DFT results

TaMoSSe3 (P3m1), -0.5% biaxial strain in the (0001) plane by PBE+D3(BJ) => near-Fermi-level density of states (DOS, window half-width ≈ 0.2 eV) 0.442 states/eV per atom, energy difference ΔE with respect to the unstrained lattice 0.781 meV per atom, mean in-plane stress (negative in compression) -1.133 GPa
YSc2GaN4 (P2/m, No. 10) by PBEsol => average of the 6 shortest interatomic distances from the Ga site 2.269 Å